DFT results

the rhombohedral GaBSb$_2$ (11$\bar{2}$0) surface in R3m, rhombohedral (4.0 Å thick film) was studied in PBEsol, where its electron affinity equals 3.94 eV.